yttrium niobate [No. 141] was studied in r²SCAN, where its hole effective mass (harmonic mean over directions) equals 1.539 m0.